Computed values

Q: What does r²SCAN+rVV10 give for GeSi2As3 [C2/m]?
A: The theoretical Eg (monolayer) is 2.01 eV and the theoretical minimum direct band gap of the monolayer is 2.12 eV.

Task: estimate the HSE06 result for monoclinic ZrCu2S3 [No. 11].
Answer: theoretical Eg (monolayer) 1.48 eV

Q: What does HSE06 give for orthorhombic GeS [No. 44]?
A: The theoretical Eg (monolayer) is 2.42 eV.

Task: estimate the HSE06 result for Mg2SCl2 [P-3m1].
Answer: theoretical Eg (monolayer) 5.22 eV

Task: estimate the r²SCAN+rVV10 result for GaSe [P63/mmc].
Answer: theoretical Eg (monolayer) 2.56 eV and theoretical minimum direct band gap of the monolayer 2.65 eV

Q: What does HSE06 give for monoclinic MnTeS4 [No. 10]?
A: The theoretical Eg (monolayer) is 0.23 eV.

Q: What does HSE06 give for PbAtF [P4/nmm]?
A: The theoretical Eg (monolayer) is 2.48 eV.

Q: What does HSE06 give for BiSbOS2 [P4/nmm]?
A: The theoretical Eg (monolayer) is 0.67 eV.

Q: What does HSE06 give for rhombohedral ZnSrAsI [No. 166]?
A: The theoretical Eg (monolayer) is 1.23 eV.

Q: What does HSE06 give for orthorhombic SnLiBr3 [No. 36]?
A: The theoretical Eg (monolayer) is 4.05 eV.

Q: What does HSE06 give for GaAlS3 [Cmc21]?
A: The theoretical Eg (monolayer) is 3.95 eV.

Task: estimate the HSE06 result for triclinic C8H7CdFO6 [No. 2].
Answer: theoretical Eg (monolayer) 4.99 eV

Task: estimate the HSE06 result for monoclinic RhTlO2 [No. 11].
Answer: theoretical Eg (monolayer) 1.69 eV

Task: estimate the HSE06 result for trigonal Mg4NiO6H2 [No. 164].
Answer: theoretical Eg (monolayer) 3.07 eV

Task: estimate the r²SCAN+rVV10 result for BaAs2F8 [C2/m].
Answer: theoretical Eg (monolayer) 5.63 eV and theoretical minimum direct band gap of the monolayer 5.68 eV

Task: estimate the r²SCAN+rVV10 result for monoclinic AsP [No. 12].
Answer: theoretical Eg (monolayer) 1.08 eV

Q: What does r²SCAN+rVV10 give for trigonal Pt2PdTe6 [No. 162]?
A: The theoretical Eg (monolayer) is 0.55 eV, the theoretical minimum direct band gap of the monolayer is 0.70 eV and the theoretical monolayer band gap with spin-orbit coupling is 0.17 eV.

Q: What does HSE06 give for InGaTeSe [P3m1]?
A: The theoretical Eg (monolayer) is 1.13 eV.

Q: What does HSE06 give for rhombohedral GeP [No. 160]?
A: The theoretical Eg (monolayer) is 2.19 eV.

Task: estimate the HSE06 result for rhombohedral Y2CBr2 [No. 166].
Answer: theoretical Eg (monolayer) 1.61 eV

Task: estimate the HSE06 result for triclinic C32H22Cd2N6O14 [No. 2].
Answer: theoretical Eg (monolayer) 4.10 eV

Q: What does HSE06 give for monoclinic Ti3O7H2 [No. 12]?
A: The theoretical Eg (monolayer) is 4.73 eV.

Q: What does HSE06 give for trigonal VI2 [No. 164]?
A: The theoretical Eg (monolayer) is 3.87 eV.

Q: What does HSE06 give for CuC4N2H4Cl2 [C2/m]?
A: The theoretical Eg (monolayer) is 3.03 eV.

Q: What does HSE06 give for monoclinic AsP3 [No. 6]?
A: The theoretical Eg (monolayer) is 1.51 eV.

Q: What does HSE06 give for triclinic Li2C6H4O8S2·2H2O [No. 2]?
A: The theoretical Eg (monolayer) is 4.37 eV.

Q: What does HSE06 give for tetragonal LiOH [No. 129]?
A: The theoretical Eg (monolayer) is 5.46 eV.

Task: estimate the r²SCAN+rVV10 result for orthorhombic PdNbTe5 [No. 62].
Answer: theoretical Eg (monolayer) 0.00 eV

Task: estimate the r²SCAN+rVV10 result for AlS [C2/m].
Answer: theoretical Eg (monolayer) 2.04 eV and theoretical minimum direct band gap of the monolayer 2.36 eV

Q: What does HSE06 give for rhombohedral FrSbO3 [No. 148]?
A: The theoretical Eg (monolayer) is 3.88 eV.

Q: What does HSE06 give for monoclinic C14H12Ag2N2O4 [No. 15]?
A: The theoretical Eg (monolayer) is 3.32 eV.

Q: What does HSE06 give for hexagonal WSe2 [No. 187]?
A: The theoretical Eg (monolayer) is 2.04 eV.